β′-Eu₂Mo₃O₁₂ by r2SCAN+U -> shear modulus 27 GPa, Young's modulus 67 GPa
FeSi-type RhSn by r2SCAN meta-GGA -> shear modulus 63 GPa, Young's modulus 166 GPa
KSrPO4 (space group Pnma) by r2SCAN meta-GGA -> shear modulus 33 GPa, Young's modulus 86 GPa
Ni₂GaSi (space group Fm3̄m) by r2SCAN meta-GGA -> shear modulus 40.5 GPa, Young's modulus 113 GPa